{"compound": "K3CuFe2O5", "space_group": "P1", "method": "r2SCAN+rVV10", "volume [Å^3/atom]": 16.3}
{"compound": "MgBe2As2", "space_group": "P-3m1", "method": "diffusion Monte Carlo on cohesion (with LDA's fixed nodes, against r2SCAN+rVV10)", "ΔE_coh (DMC − DFT) [eV atom⁻¹]": -0.36}
{"compound": "La2Nb2N5F", "space_group": "Cm", "method": "r2SCANh", "theoretical Eg^dir [eV]": 2.19, "mass per unit volume [g cm⁻³]": 6.69, "E_compound − E_competing phases [meV atom⁻¹]": -24}
{"compound": "ScNiGa", "space_group": "Pnma", "method": "DFT (PBE)", "formation energy from the elements [eV atom⁻¹]": -0.66}
{"compound": "AgO", "space_group": "Pm-3n", "method": "DFT (r2SCAN)", "net magnetic moment μ [μB per atom]": 0.00}
{"compound": "CuFe2CrS5", "space_group": "Pm", "method": "DFT (r2SCAN)", "volume [Å^3/atom]": 18.7}
{"compound": "AcAu2", "space_group": "P6/mmm", "method": "DFT (r2SCAN)", "formation energy from the elements [eV atom⁻¹]": -0.92}
{"compound": "AsOF", "space_group": "P31", "method": "DFT (r2SCAN)", "formation energy from the elements [eV atom⁻¹]": -1.68}
{"compound": "RuOsTe4", "space_group": "P21/c", "method": "hybrid DFT (HSE06)", "theoretical electronic band gap [eV]": 0.59}
{"compound": "TaOs2Zn", "space_group": "Fm-3m", "method": "DFT (PBE)", "mass per unit volume [g cm⁻³]": 17.20, "E_compound − E_competing phases [meV atom⁻¹]": 29, "cohesive energy Ec [eV atom⁻¹]": 6.63, "DOS(EF) [per eV per atom]": 0.76}
{"compound": "LuInTeO6", "space_group": "P321", "method": "r2SCANh", "formation energy from the elements [eV atom⁻¹]": -2.19}
{"compound": "TiNiAl", "space_group": "P4122", "method": "DFT (r2SCAN)", "shear modulus μ [GPa]": 90.9, "elastic modulus [GPa]": 227}
{"compound": "Pb2Ac2O7", "space_group": "Fd-3m", "method": "DFT (r2SCAN)", "mass per unit volume [g cm⁻³]": 9.22, "E_compound − E_competing phases [meV atom⁻¹]": -122, "cohesive energy Ec [eV atom⁻¹]": 5.27}
{"compound": "VReBr6", "space_group": "Pnnm", "method": "r2SCAN+U+rVV10", "site magnetic moment (max.) [μB]": 2.31, "magnetic polarization J [T]": 0.00, "energetic preference for ferromagnetism over the lowest-lying alternative ordering [meV per magnetic atom]": -139}
{"compound": "CaAl2S4", "space_group": "Pc", "method": "r2SCAN+rVV10", "mass per unit volume [g cm⁻³]": 2.26, "E_compound − E_competing phases [meV atom⁻¹]": 75, "cohesive energy Ec [eV atom⁻¹]": 4.71}
{"compound": "Cs2NaGdCl6 double perovskite", "measured": "density 3.52 g/cm³", "method": "DFT (r2SCAN)", "mass per unit volume [g cm⁻³]": 3.47, "E_compound − E_competing phases [meV atom⁻¹]": -25, "cohesive energy Ec [eV atom⁻¹]": 3.88}
{"compound": "colquiriite-type LiCaFeF6", "system": "metal: Li, role: cathode", "method": "DFT (r2SCAN)", "average voltage vs. Li down to 1.5 V [V]": 2.82, "specific capacity Q for Li at potentials ≥ 1.5 V [mAh/g]": 371, "relative volume change upon reaction with lithium down to 1.5 V [%]": 4}
{"compound": "Co3W4N8", "space_group": "P63/mmc", "method": "DFT (r2SCAN)", "formation energy from the elements [eV atom⁻¹]": -0.32}
{"compound": "MnFeF6", "space_group": "C2/m", "method": "r2SCAN+U", "mass per unit volume [g cm⁻³]": 2.68}
{"compound": "MnAl2Te4", "space_group": "I-42m", "method": "hybrid DFT (HSE06)", "theoretical electronic band gap [eV]": 1.99}
{"compound": "EuNi2", "space_group": "Fd-3m", "method": "DFT (r2SCAN)", "volume [Å^3/atom]": 15.7}
{"compound": "Li5Co2F12", "space_group": "C2", "method": "r2SCAN+U", "formation energy from the elements [eV atom⁻¹]": -2.60}
{"compound": "NH3S2Cl2", "space_group": "P1", "method": "r2SCAN+D4", "mass per unit volume [g cm⁻³]": 1.81, "E_compound − E_competing phases [meV atom⁻¹]": 113}
{"compound": "Rb2PbF6", "space_group": "Fm-3m", "method": "hybrid DFT (HSE06)", "theoretical electronic band gap [eV]": 5.63}